Computed values

Zn₄Hg₂TeSSe₄ (C2, #5), +1.2% shear strain between [100] and [010] by PBEsol → lowest zone-centre optic mode frequency (negative when imaginary) 23.15 1/cm
SiSe₂ (Ibam, #72), at 6 GPa by QSGW → computed bandgap energy 2.6 eV [experimental value: SiSe2 (phase not stated) at ambient pressure: band gap 2.4 eV]